DFT results

With r2SCAN+rVV10, we obtain for ClF3 (Pnma) a magnetic moment per atom of 0.0 μB/atom. Calculations on Hf3Ca4O10 (Cmce) with r2SCANh yield a magnetic moment per atom of 0.0 μB/atom. Calculations on Ni3La2As4 (P-4m2) with DFT (r2SCAN) yield a magnetic moment per atom of 0.0 μB/atom. Calculations on β-NiZrH (Cmcm) with DFT (r2SCAN) yield a magnetic moment per atom of 0.0 μB/atom. Experimentally, Fe4PrAs12 (Im-3) has a saturation moment per atom of 0.135 μB (filled skutterudite, single crystal, 2 K, in 5.5 T field). With DFT (r2SCAN), we obtain for Fe4PrAs12 (Im-3) (remark: 4f moments left out; the magnetic order is undecided) a magnetic moment per atom of 0.1 μB/atom. With DFT (r2SCAN), we obtain for Ti2CrPd (Fm-3m) a magnetic moment per atom of 0.0 μB/atom. With DFT (r2SCAN), we obtain for Dy3AsS2 (Immm) (remark: 4f moments left out) a magnetic moment per atom of 0.0 μB/atom. With r2SCAN+rVV10, we obtain for SnMgF6 (R-3) a magnetic moment per atom of 0.0 μB/atom. Calculations on Ga3Ru4Mo (Im-3m) with DFT (r2SCAN) yield a magnetic moment per atom of 0.0 μB/atom. Calculations on Na6OTe2 (Fm-3m) with r2SCAN+rVV10 yield a magnetic moment per atom of 0.0 μB/atom. With DFT (r2SCAN), we obtain for Rb2Sr(CO3)2 (R-3m) a magnetic moment per atom of 0.0 μB/atom. Calculations on AgSbTe (C2/m) with r2SCAN+rVV10 yield a magnetic moment per atom of 0.0 μB/atom. Calculations on Cu2BeSiS4 (I-42m) with DFT (r2SCAN) yield a magnetic moment per atom of 0.0 μB/atom. Calculations on natrotantite (Ta4Na2O11) with DFT (r2SCAN) yield a magnetic moment per atom of 0.0 μB/atom. Calculations on In3VO6 (R-3) with r2SCAN+U (remark: the magnetic order is undecided) yield a magnetic moment per atom of 0.2 μB/atom. Calculations on Ca3CoNb2O9 (P21/c) with r2SCAN+U yield a magnetic moment per atom of 0.0 μB/atom.